{"formula": "In–Sn–Zn–Ge–O glass (22.4 at.% In, 7.5 at.% Sn, 6.7 at.% Zn, 2.8 at.% Ge and 60.7 at.% O)", "xc": "r2SCAN", "remark": "a learned potential made the glass", "low-frequency dielectric constant": 15.9}
{"formula": "Sn–Ga–In–Zr–O glass (18.6 at.% Sn, 8.2 at.% Ga, 6.8 at.% In, 2.2 at.% Zr and 64.2 at.% O)", "xc": "r2SCAN", "remark": "a learned potential made the glass", "low-frequency dielectric constant": 13.9}
{"formula": "Zr–W–O glass (26.2 at.% Zr, 5.4 at.% W and 68.5 at.% O)", "xc": "r2SCAN", "remark": "a learned potential made the glass", "low-frequency dielectric constant": 20.7}
{"formula": "Y–Zr–O–N glass (25.1 at.% Y, 12.9 at.% Zr, 58.9 at.% O and 3.1 at.% N)", "xc": "r2SCAN", "remark": "a learned potential made the glass", "low-frequency dielectric constant": 21.6}